Simulation summary

formula  space group  case  method  workfunction [eV]  expt.
(110)-oriented OsIr2Al2Ge5 surface  I4/mmm  -  r²SCAN  4.6  -
(10-1)-oriented Ti3CN surface  C2/m  -  r²SCAN  3.6  -
(100)-oriented Mo2B surface  Fddd  -  r²SCAN  4.5  -
(102)-oriented TiV3O surface  P4/mmm  -  PBEsol  4.8  -
(001)-oriented gamma′-Cu3Al surface  -  -  r²SCAN  4.8  -
(111)-oriented Mg6CBi2 surface  Fm-3m  -  r²SCAN  3.6  -
(210)-oriented FeNiBe2 surface  P4/mmm  -  r²SCAN  4.4  -
rock-salt AlP  Fm-3m  (100) surface  r²SCAN  4.9  -
(10-13)-oriented MnRhSn surface  P6_3/mmc  -  r²SCAN  4.3  -
(01-18)-oriented Hf4C3N surface  R-3m  -  r²SCAN  3.2  -
PtSnO4  I41md  (100) surface  r²SCAN  6.9  -
(110)-oriented LiAu7 surface  Fm-3m  -  r²SCAN  4.8  -
(121)-oriented Nb3W surface  Immm  -  r²SCAN  3.9  -
LaSnF  P4/nmm  (113) surface  r²SCAN  2.7  -
(10-12)-oriented Sc2NS surface  P6_3/mmc  -  r²SCAN  3.2  -
(112)-oriented Zr5Zn4 surface  I4/mmm  -  r²SCAN  3.9  -
(131)-oriented LaOs2B2 surface  Fddd  -  r²SCAN  3.6  -
(001)-oriented Ir2Al3 surface  Immm  -  r²SCAN  3.1  -
(0001)-oriented Sn2S3 surface  R-3m  -  r2SCAN+rVV10  5.2  Sn2S3 (Pnma): work function = 3.97 eV (single crystal, 300 K, XPS secondary electron cutoff)
ZnIn5O8  F-43m  (100) surface  r2SCAN+rVV10  3.8  -
Hf3Cu4Si2  P-62m  (20-21) surface  r²SCAN  4.2  -
(10-11)-oriented HfBeSi surface  P6_3/mmc  -  r²SCAN  3.8  -
(10-1)-oriented CaPt3O6 surface  C2/m  -  r²SCAN  5.6  -
(10-17)-oriented Zr2BSe surface  R-3m  -  r²SCAN  4.0  -